First-principles data

Q: What does rev-vdW-DF2 give for the surface reaction Al(CH3CH(CH2)CH3)Cl(ads) → AlCl(ads) + CH3CH(CH2)CH3(ads) on aluminum-terminated RuAl(100)?
A: The Al–C distance in the transition state, breaking bond is 2.58 angstrom, the abs(ν_imag) at the TS, rigid slab is 56 cm^-1, the net atomic Bader charges summed over the adsorbate in the transition state is -1.25 e and the ZPE correction to Ea,fwd is -0.05 eV.

Q: What does LDA give for a parallel bilayer of H-MoTe2 in AbA AbA stacking (stacking written from the bottom layer up, anion sites capitalized) (remark: not checked against measurements)?
A: The energy measured from that of the AbA BcB registry is 89.52 meV per unit cell and the d_int (distance between the layers' facing atomic planes) is 4.206 angstrom.

Task: estimate the r2SCAN ΔSCF on r2SCAN+rVV10 geometries result for a C atom (in C6H19HfN4; bonded to 3 H and N; one of 2 alike) of the adsorbed product of the step O-Hf(NEtMe)3* + N2H4 → O-Hf(NEtMe)2(NHNH2)* + HNEtMe (earlier: Hf(NEtMe)4 binds at O-H and loses NEtMe as HNEtMe) on α-cristobalite SiO2(101) surface with 4.9 single silanol groups per nm² (adsorbed at a surface density of 0.61 × 10¹⁴ per cm²) (remark: not checked against measurements; the product may have lower forms).
Answer: C 1s core-level shift relative to C bonded to 3 H and one N in gas-phase Hf(NEtMe)4 0.14 eV, C 1s binding energy shift excluding final-state screening, with respect to C bonded to 3 H and N in gas-phase TEMAHf 0.53 eV and C 1s final-state shift vs. C bonded to 3 H and N in TEMAHf vapor -0.39 eV

Task: estimate the PBEsol result for Zr2CS MAX phase (r2SCAN-optimized geometry).
Answer: resistivity–mean free path product for transport along a, constant-λ approximation 25.2 ×10⁻¹⁶ Ω m², ρ₀λ product along c (constant mean free path approximation) 46.7 ×10⁻¹⁶ Ω m² and constant-mean-free-path ρλ (harmonic mean over the three principal axes) 29.7 ×10⁻¹⁶ Ω m²

Task: estimate the LC-ωPBE-D3(BJ)/SMD//B3LYP-D4 result for the aqueous cleavage of the Ta-N bond of TaO(OH)2-NHTaO(OH)2 (a cluster model of the oxidised surface of a nitride of Ta) by HO2⁻ (keeping its O-O bond) (1 M etchant, 3 more waters treated explicitly, bond from the metal to the incoming group forms first) (remark: this method missed its lab check; the change with temperature is unreliable; a lower path may exist; the metal has fewer neighbors than in many solids, so may react far more easily than its film; the metal may hold too few waters; ωB97M-V's barriers on metals are below measured ones; forms with a further bridge, which can be much lower, were left out).
Answer: log10 of the reaction rate per bond in 1/s from the Eyring equation at 80 °C with 1 M etchant 4.4

Q: What does rev-vdW-DF2//r2SCAN+rVV10 give for the reaction HfCp2Me2 → Hf(C5H5)2Me* + Me* (HfCp2Me2 = bis(cyclopentadienyl)dimethylhafnium) at a full inhibitor layer of butylphosphonic acid (bound by BuPO3H2 → PC4H10O3* + ½ H2; 5.4 per nm²), less one molecule per cell, on clean W(110) (slab cell with a surface area of 1.48 nm²) (remark: not checked against measurements; from a constrained structure, not a true saddle; its electronic state is in doubt; the inhibitors move aside, over an unknown barrier; the reference layer relaxed to a lower form)?
A: The activation barrier from the adsorbed state is 6.21 eV.

Q: What does PBE0-D3(BJ)//ωB97X-D3(BJ) give for dissociative electron ionisation of an isolated RhCl(CO) molecule giving neutral Rh(CO), Cl⁺ and 2 outgoing electrons (remark: not checked against measurements; a ground state's spin is unsure)?
A: The reaction threshold energy from thermochemistry at 0 K is 16.37 eV.

Q: What does ωB97M-V/SMD//B3LYP-D4 give for the hydrolytic scission of the Si–Si bond of the silicon model cluster Si(SiH3)2(OH)-SiH3 in water with F⁻ assistance (3 more waters included explicitly, 1 mol dm⁻³ etchant, proceeds directly with no adduct) (remark: this method missed its lab check; the change with temperature is unreliable)?
A: The largest free energy barrier at 80 °C measured from the reactants or any preceding minimum is 93.7 kJ/mol and the log10 of the reaction rate per bond in 1/s from the Eyring equation at 80 °C with 1 M etchant is -1.0.

Q: What does ωB97M-V//ωB97X-D3(BJ) give for the gas-phase dissociation NHiPr → MeCH=NH + CH3 (parent molecule: isopropylaminyl radical) (remark: not checked against measurements)?
A: The bond dissociation energy at 0 K is 0.71 eV.

Q: What does HSE06 give for interstitial oxygen in amorphous indium gallium zinc oxide (In:Ga:Zn = 4:2:3) (at a site where it rests at charge 0 as a peroxide ion, with O bonded to Ga at 1.96 Å, In at 2.19 Å, and O bonded to In at 2.09 Å, Zn at 2.19 Å, In at 2.64 Å) (remark: a learned potential made the glass; not checked against measurements, and a related check on crystals missed; one site in one model; includes a lasting rearrangement of the glass)?
A: The charge-state transition level (2−/0) referenced to the VBM is 1.33 eV.

Task: estimate the HSE06 on r2SCAN geometries result for an O atom (bonded to 3 Ga; 3.05 Å from the defect) at interstitial H (charge +1; as a hydroxyl; nearest metals Ga at 2.5 Å, Ga at 2.6 Å, Ga at 2.6 Å, Ga at 3.2 Å and Ga at 3.3 Å) in a-Ga2O3 (remark: such values missed their lab check; a learned potential made the glass).
Answer: ¹⁷O C_Q 4.87 MHz

Q: What does HSE06 give for the nitrogen interstitial in tetragonal BaTiO3 (space group P4mm) (remark: the perfect host is probably unstable at 0 K)?
A: The dNN(N–O) at q = +3 is 1.24 angstrom, the dNN(N–O) at q = +2 is 1.34 angstrom, the dNN(N–O) at q = 0 is 1.29 angstrom and the dNN(N–O) at q = -1 is 1.39 angstrom.

Q: What does ωB97M-V//r2SCAN+rVV10 give for EtCOOH adsorbed on amorphous HfO2 with 6.7 OH per nm² (adsorbed as the whole molecule, 0.84 per square nanometre) (remark: not checked against measurements; one small patch, and a learned potential made the glass)?
A: The E_ads (negative for stable adsorption) is -1.51 eV.

Task: estimate the ωB97X-D3(BJ) result for gaseous InMe2(StBu)⁻ (doublet, anion of: (tert-butanethiolato)dimethylindium).
Answer: zero point energy (ZPE) 5.263 eV

Task: estimate the RPBE result for Sc on Ag's site in Ag (space group Fm-3m) (remark: the same calculation in PBEsol missed its lab check).
Answer: principal value of the isotropic elastic dipole tensor, P (positive = expansive) 1.3 eV

Task: estimate the harmonic transition-state theory on RPBE//rev-vdW-DF2 result for the dissociation of adsorbed Mo(CH3C(O)CHC(CH2)O)(acac) into Mo(acac)* and CH3C(O)CHC(CH2)O* on Mo(321) (acac: acetylacetonate) (remark: the barrier may be too low, as DFT didn't follow the whole path).
Answer: log10 of the rate constant of the forward reaction in s⁻¹ at 200 °C -1.2, log10 of the rate constant of the forward reaction in s⁻¹ at 300 °C 1.4, log10 of the rate constant of the forward reaction in s⁻¹ at 400 °C 3.3 and log10 kb (s⁻¹ per site, unit coverages) at 300 °C -6.2